First-principles data

[r²SCAN+U] monoclinic KTi(SO4)2·H2O (P21/m, #11): theoretical density = 2.74 g/cc, energy above the convex hull of competing phases = 3 meV atom⁻¹